Calculated properties

compound; symmetry; system; theory; remark; result; experimental value
zinc-blende GaAs; F-43m; +3% biaxial strain in the (001) plane, other dimensions held; GFN1-xTB (tight binding); -; lowest q = 0 optical phonon frequency ν_opt (minus sign if imaginary) 189.8 cm^-1; -
AsB2N; P3m1, No. 156; -; PBEsol; -; lowest q = 0 optical phonon frequency ν_opt (minus sign if imaginary) 173.5 cm^-1; -
TiSiC2; P3m1; +1% uniaxial strain along [0001]; PBE; -; lowest q = 0 optical phonon frequency ν_opt (minus sign if imaginary) 193.6 cm^-1; -
IrPtSi; F-43m, No. 216; -; PBEsol; -; lowest q = 0 optical phonon frequency ν_opt (minus sign if imaginary) 187.6 cm^-1; -
2H-copper indium oxide; -; -2.4% biaxial strain in the (0001) plane; MACE-MPA-0 (machine-learned potential); -; lowest q = 0 optical phonon frequency ν_opt (minus sign if imaginary) 33.46 cm^-1; -
HfO8Si2Sn; I-4m2, No. 119; -; PBE; -; lowest q = 0 optical phonon frequency ν_opt (minus sign if imaginary) 142.0 cm^-1; -
ordered Sn0.5Ge0.5Te; R3m, No. 160; -; PBE; -; lowest q = 0 optical phonon frequency ν_opt (minus sign if imaginary) 56.12 cm^-1; -
Al2AsN; P4/mmm, No. 123; -4.5% uniaxial strain along [100]; r2SCAN; -; lowest q = 0 optical phonon frequency ν_opt (minus sign if imaginary) -351.9 cm^-1; -
ordered AlAs0.5Sb0.5; R3m, No. 160; -; PBE+D3(BJ); -; lowest q = 0 optical phonon frequency ν_opt (minus sign if imaginary) 56.38 cm^-1; -
AsCaIZn; P3m1, No. 156; -; PBE+D3(BJ); -; lowest q = 0 optical phonon frequency ν_opt (minus sign if imaginary) -28.29 cm^-1; -
InP2Tl; R3m, No. 160; -; PBE; -; lowest q = 0 optical phonon frequency ν_opt (minus sign if imaginary) 43.15 cm^-1; -
2H-WSe2; P63/mmc; -4.5% uniaxial strain along [0001], other dimensions held; PBE+D3(BJ); -; "lowest q = 0 optical phonon frequency ν_opt (minus sign if imaginary) 36.39 cm^-1; direction-averaged optical dielectric constant 14.28; zero-frequency electronic refractive index (directional average) 3.780"; unstrained WSe2 (P63/mmc): refractive index 4.5 (at 589 nm, only one index listed)
ordered Cd0.5Hg0.5Se; P3m1, No. 156; -1.2% uniaxial strain along [1-100]; optB88-vdW; -; lowest q = 0 optical phonon frequency ν_opt (minus sign if imaginary) 24.27 cm^-1; -
Ag3CuIn4; Pmm2, No. 25; -; PET-OMat-S (machine-learned potential); -; lowest q = 0 optical phonon frequency ν_opt (minus sign if imaginary) 37.39 cm^-1; -
ordered HgS0.5Se0.5; P-4m2, No. 115; -; LDA; -; lowest q = 0 optical phonon frequency ν_opt (minus sign if imaginary) 21.74 cm^-1; -
Na3Cl2Br; I4/mmm; +1% biaxial strain in the (110) plane; SevenNet-0 (machine-learned potential); -; lowest q = 0 optical phonon frequency ν_opt (minus sign if imaginary) 56.74 cm^-1; -
Cu3Au-type PbPt3; -; -; EAM (force field); -; lowest q = 0 optical phonon frequency ν_opt (minus sign if imaginary) 32.73 cm^-1; -
PtS; P42/mmc; +1.5% biaxial strain in the (100) plane; PET-OMAD-S (machine-learned potential); -; lowest q = 0 optical phonon frequency ν_opt (minus sign if imaginary) 98.87 cm^-1; -
Mg3SeTe2; P-6m2, No. 187; -; MACE-MPA-0 (machine-learned potential); -; lowest q = 0 optical phonon frequency ν_opt (minus sign if imaginary) 15.63 cm^-1; -
NiO3Sb; R-3c, No. 167; -; MACE-MPA-0 (machine-learned potential); doubtful: it relaxed to a cell whose proportions differ from the given one's by over 8%; lowest q = 0 optical phonon frequency ν_opt (minus sign if imaginary) -153.7 cm^-1; -
GaN8Sc6Y; Pmm2, No. 25; -; MACE-MPA-0 (machine-learned potential); -; lowest q = 0 optical phonon frequency ν_opt (minus sign if imaginary) -119.2 cm^-1; -
WC-type tantalum monoarsenide; -; +3% biaxial strain in the (0001) plane; PET-MAD-S 1.6 (machine-learned potential); -; lowest q = 0 optical phonon frequency ν_opt (minus sign if imaginary) 230.6 cm^-1; -
HfMoN2; P-6m2, No. 187; at 6 GPa; PBEsol; -; lowest q = 0 optical phonon frequency ν_opt (minus sign if imaginary) 162.0 cm^-1; -
AlBSb2; P-4m2, No. 115; -1.2% uniaxial strain along [110]; PBE; -; lowest q = 0 optical phonon frequency ν_opt (minus sign if imaginary) 71.45 cm^-1; -